Simulation summary

scalar-relativistic ωB97M-V gives a free pair of neutral beryllium and iodine atoms (zero of energy at infinitely separated atoms, lowest electronic state obtained) (remark: not checked against measurements) an interaction energy (1.6 Å apart) of 2.061 eV, an interaction energy (1.8 Å apart) of -1.063 eV and an interaction energy (2 Å apart) of -2.246 eV.
scalar-relativistic Hartree-Fock gives a free pair of neutral gallium and tellurium atoms (zero of energy at infinitely separated atoms, lowest electronic state obtained) (remark: not checked against measurements) an interaction energy (1.4 Å apart) of 31.12 eV, an interaction energy (1.5 Å apart) of 20.24 eV, an interaction energy (1.6 Å apart) of 12.84 eV, an interaction energy (1.8 Å apart) of 4.316 eV, an interaction energy (2 Å apart) of 0.501 eV and an interaction energy (2.2 Å apart) of -0.969 eV.
scalar-relativistic CCSD(T) gives a free pair of neutral sodium and vanadium atoms (zero of energy at infinitely separated atoms, lowest electronic state obtained) (remark: not checked against measurements) an interaction energy (1.6 Å apart) of 4.696 eV.
scalar-relativistic LDA predicts that a free pair of neutral arsenic and gold atoms (zero of energy at infinitely separated atoms, lowest electronic state obtained) (remark: not checked against measurements) has an interaction energy (0.8 Å apart) of 544.8 eV, an interaction energy (0.9 Å apart) of 336.0 eV, an interaction energy (1 Å apart) of 209.1 eV, an interaction energy (1.1 Å apart) of 128.9 eV, an interaction energy (1.2 Å apart) of 79.18 eV and an interaction energy (1.3 Å apart) of 48.27 eV.
scalar-relativistic PBE0 predicts that a free pair of neutral chromium and platinum atoms (zero of energy at infinitely separated atoms, lowest electronic state obtained) (remark: not checked against measurements) has an interaction energy (0.7 Å apart) of 716.6 eV, an interaction energy (0.8 Å apart) of 408.0 eV and an interaction energy (0.9 Å apart) of 240.1 eV.
scalar-relativistic MP2 gives a free pair of neutral boron and thallium atoms (zero of energy at infinitely separated atoms, lowest electronic state obtained) (remark: not checked against measurements) an interaction energy (0.2 Å apart) of 6431.2 eV, an interaction energy (0.3 Å apart) of 2632.9 eV, an interaction energy (0.35 Å apart) of 1792.0 eV, an interaction energy (0.4 Å apart) of 1256.7 eV, an interaction energy (0.45 Å apart) of 909.4 eV and an interaction energy (0.5 Å apart) of 676.8 eV.
scalar-relativistic Hartree-Fock predicts that a free pair of neutral fluorine and chromium atoms (zero of energy at infinitely separated atoms, lowest electronic state obtained) (remark: not checked against measurements) has an interaction energy (0.125 Å apart) of 10614.4 eV, an interaction energy (0.15 Å apart) of 7716.2 eV, an interaction energy (0.2 Å apart) of 4412.3 eV, an interaction energy (0.25 Å apart) of 2736.3 eV, an interaction energy (0.3 Å apart) of 1820.1 eV and an interaction energy (0.35 Å apart) of 1278.4 eV.
scalar-relativistic MP2 gives a free pair of neutral calcium and zinc atoms (zero of energy at infinitely separated atoms, lowest electronic state obtained) (remark: not checked against measurements) an interaction energy (0.6 Å apart) of 589.5 eV, an interaction energy (0.7 Å apart) of 336.3 eV, an interaction energy (0.8 Å apart) of 206.6 eV, an interaction energy (0.9 Å apart) of 133.3 eV, an interaction energy (1 Å apart) of 87.89 eV and an interaction energy (1.1 Å apart) of 58.44 eV.
scalar-relativistic MP2 gives an isolated pair of neutral K and Sn atoms (lowest electronic state found, relative to the separate atoms) (remark: not checked against measurements) an interaction energy (1.3 Å apart) of 52.38 eV, an interaction energy (1.4 Å apart) of 36.42 eV, an interaction energy (1.5 Å apart) of 25.42 eV, an interaction energy (1.6 Å apart) of 17.85 eV, an interaction energy (1.8 Å apart) of 9.004 eV and an interaction energy (2 Å apart) of 4.627 eV.
scalar-relativistic ωB97M-V predicts that a free pair of neutral aluminum and indium atoms (zero of energy at infinitely separated atoms, lowest electronic state obtained) (remark: not checked against measurements) has an interaction energy (0.2 Å apart) of 11311.9 eV, an interaction energy (0.25 Å apart) of 6959.1 eV, an interaction energy (0.3 Å apart) of 4615.3 eV, an interaction energy (0.35 Å apart) of 3217.6 eV, an interaction energy (0.4 Å apart) of 2276.7 eV and an interaction energy (0.45 Å apart) of 1634.7 eV.
scalar-relativistic MP2 predicts that a free pair of neutral calcium and nickel atoms (zero of energy at infinitely separated atoms, lowest electronic state obtained) (remark: not checked against measurements; far from CCSD(T), as second order isn't enough) has an interaction energy (1.2 Å apart) of 19.77 eV, an interaction energy (1.3 Å apart) of 9.862 eV, an interaction energy (1.4 Å apart) of 3.897 eV, an interaction energy (1.5 Å apart) of 0.471 eV, an interaction energy (1.6 Å apart) of -1.394 eV and an interaction energy (1.8 Å apart) of -2.846 eV.
scalar-relativistic r²SCAN predicts that a free pair of neutral gallium and ruthenium atoms (zero of energy at infinitely separated atoms, lowest electronic state obtained) (remark: not checked against measurements) has an interaction energy (1.3 Å apart) of 35.68 eV, an interaction energy (1.4 Å apart) of 22.00 eV, an interaction energy (1.5 Å apart) of 12.87 eV, an interaction energy (1.6 Å apart) of 6.881 eV, an interaction energy (1.8 Å apart) of 0.711 eV and an interaction energy (2 Å apart) of -1.529 eV.